{"compound": "InAl4P2As3", "space_group": "Cm", "system": "neutral As vacancy (site 3 of 3), 30-atom cell", "method": "r2SCAN+rVV10", "calculated electronic gap between occupied and empty levels [eV]": 0.000}
{"compound": "ordered Hf2Se0.5S0.5", "space_group": "#187", "system": "molybdenum dopant on a hafnium site (3-fold site), 1 in 16", "method": "DFT (PBEsol)", "N(E) within ~0.4 eV of E_F [states/eV per atom]": 0.573}
{"compound": "Pd2AuAl", "space_group": "#123", "system": "cadmium dopant on a palladium site, 1 in 16", "method": "mBEEF", "remark": "doubtful: it includes the strain energy of another functional's geometry", "ΔE_sub [eV]": 1.3}
{"compound": "NbCo6Al5", "space_group": "#65", "system": "neutral vacancy on the cobalt sublattice (next to 6 Al, 6 Co and 2 Nb), 36-atom cell", "method": "SOGGA", "N(E) within ~0.4 eV of E_F [states/eV per atom]": 0.594, "spin polarisation in the vicinity of the Fermi level [%]": 12.80, "total spin magnetic moment of the cell [Bohr magnetons]": 3.398, "largest local spin magnetic moment μ_spin [Bohr magnetons]": 0.352}